Simulation summary

| compound | case | functional | result |
|---|---|---|---|
| gaseous Co(OAc) | name: (acetato)cobalt | ωB97M-V//ωB97X-D3(BJ) | Co 3d share of the orbital emptied by vertical ionization 77 %; Co 4s share of the orbital emptied by vertical ionization 20 %; root-mean-square radius of the orbital emptied by vertical ionization 1.1 Å |
| gaseous CoCl2(NH2) | name: amidodichlorocobalt | ωB97M-V//ωB97X-D3(BJ) | Co 3d share of the orbital emptied by vertical ionization 89 %; Co 4s share of the orbital emptied by vertical ionization 6 %; Cl 3p share of the orbital emptied by vertical ionization 5 %; root-mean-square radius of the orbital emptied by vertical ionization 0.9 Å |